Computed values

non-crystalline GeO2, reaction Ge-O + HF → Ge-F + H-O of one molecule with one Ge-O bond, at one 1.76 Å bond picked as typical, with the attacked Ge bonded to O at 1.74, O at 1.76, O at 1.76 and O at 1.77 Å, and the leaving O to 2 Ge at an angle of 126° to the bond, with the molecule beside it, before it reacts | r²SCAN+rVV10 (remark: a learned potential made the glass) | Ge(attacked)–O(leaving) distance 1.76 Å | Ge···F separation of the attacked centre and the guest molecule's F 3.82 Å | distance d(F–H) between the molecule's F and the H being transferred 0.95 Å | leaving O–transferred H separation 2.89 Å